First-principles data

LDA predicts that AsSeI [P21/m, monoclinic] has a calculated E_gap of 1.0 eV.

r2SCAN predicts that ordered ScAl0.75Ga0.25 [Cm, monoclinic] has a cell volume per atom of 20 Å³ per atom.

r2SCAN predicts that Mg4AuCu3 [P4/mmm, tetragonal] has a phonon-limited basal-plane resistivity at 300 K of 5.137 μΩ·cm, a phonon-limited electrical resistivity ρc at 300 K of 5.357 μΩ·cm, an electron-phonon coupling constant λ of 0.298 and a mean free path le of conduction electrons at 300 K of 19.03 nm.

r2SCAN gives CdZn7Se2Te6 [Pmm2, orthorhombic] (ε_biax = -0.8% in the (010) plane) a lattice parameter along the a axis of 4.251 angstrom, a unit-cell edge length b of 8.636 angstrom, a c lattice constant of 12.00 angstrom, a volumetric mass density of 5.631 g cm⁻³, a ⟨dNN⟩ of 2.587 angstrom and a minimum first-shell coordination distance d_min of Cd of 2.773 angstrom.

MS-B86bl gives ordered Ge0.25Si0.75 [R-3, rhombohedral] (ε_biax = +0.5% in the (0001) plane) a cell volume per atom of 19 Å³ per atom.

r2SCAN gives Ba2IrZnN [P4/mmm] a cell volume per atom of 25 Å³ per atom.

HSE06 gives Sc2PdRh [P4/mmm, tetragonal] a cell volume per atom of 17 Å³ per atom.

PBEsol gives InAu2AsS4 [P1, triclinic] (at p = 6 GPa) (remark: without LO-TO splitting) a highest-frequency Γ mode without LO–TO splitting of 372 cm^-1.